GaSb in F-43m, No. 216, in tension along [110], other stresses relaxed; DFT-r2SCAN; ΔV/V_0 at 15% tensile strain: 6.9 %; ΔV/V_0 at 17.5% tensile strain: 7.7 %; ΔV/V_0 at 20% tensile strain: 8.0 %; ΔV/V_0 at 20.6% tensile strain: 7.8 %; ΔV/V_0 at 21.2% tensile strain: 7.6 %; ΔV/V_0 at 22.5% tensile strain: 7.2 %